{"formula": "tetragonal RuNi3Si2", "sg": "P4mm, #99", "xc": "PBEsol", "bulk modulus B_0 [GPa]": 231}
{"formula": "tetragonal LaMo2Ge2C", "sg": "P4/mmm, #123", "xc": "HSE06", "bulk modulus B_0 [GPa]": 173}
{"formula": "tetragonal VRh3Ga2", "sg": "P4/mmm, #123", "xc": "HSE06", "bulk modulus B_0 [GPa]": 233}
{"formula": "VZn3", "sg": "P63/mmc", "xc": "PBEsol", "bulk modulus B_0 [GPa]": 127}
{"formula": "Pd2AlSn3", "sg": "Pn-3m", "xc": "HSE06", "bulk modulus B_0 [GPa]": 95}
{"formula": "rhombohedral Ta4Mo3", "sg": "R-3m, #166", "xc": "PBEsol", "bulk modulus B_0 [GPa]": 240}
{"formula": "orthorhombic Rb2K3LiO2Te", "sg": "Pmm2, #25", "xc": "PBEsol", "bulk modulus B_0 [GPa]": 22}
{"formula": "monoclinic YTaO4", "sg": "C2/m, #12", "xc": "PBEsol", "bulk modulus B_0 [GPa]": 158}
{"formula": "trigonal In2AlNAs2", "sg": "P3m1, #156", "xc": "PET-MAD-S 1.6 (machine-learned potential)", "bulk modulus B_0 [GPa]": 76}
{"formula": "orthorhombic Ta2NbAsSb2", "sg": "Amm2, #38", "xc": "PBEsol", "bulk modulus B_0 [GPa]": 152}
{"formula": "hexagonal LaPt4Zn", "sg": "P-6m2, #187", "xc": "PET-MAD-S 1.6 (machine-learned potential)", "bulk modulus B_0 [GPa]": 166}
{"formula": "tetragonal LaNiGa5", "sg": "P4/mmm, #123", "xc": "MACE-MPA-0 (machine-learned potential)", "bulk modulus B_0 [GPa]": 72}
{"formula": "tetragonal ordered Ge0.5Si0.5HfSb", "sg": "P-4m2, #115", "xc": "PET-OMat-S (machine-learned potential)", "bulk modulus B_0 [GPa]": 102}
{"formula": "Mn9Co2Pt", "sg": "P-3m1", "xc": "PBEsol", "bulk modulus B_0 [GPa]": 300}
{"formula": "tetragonal HfNbRuZn", "sg": "I4/mmm, #139", "xc": "HSE06", "bulk modulus B_0 [GPa]": 169}
{"formula": "tetragonal LiZnAs", "sg": "P4/nmm, #129", "xc": "PBEsol", "bulk modulus B_0 [GPa]": 48}